DFT results

[PET-OMat-S (machine-learned potential)] Mg3CdHg2Se2Te4 in P1: Voigt–Reuss–Hill shear modulus = 13.62 GPa, VRH-averaged elastic modulus E = 36.37 GPa, highest zone-center phonon frequency of the computed cell = 267.0 cm⁻¹, alloy formation enthalpy from the Cm parent compounds Cd2HgSeTe2 and Mg2HgSeTe2 = -3.214 meV/atom, isotropic Poisson ratio (VRH) = 0.335, polycrystalline longitudinal sound velocity = 3.230 km s⁻¹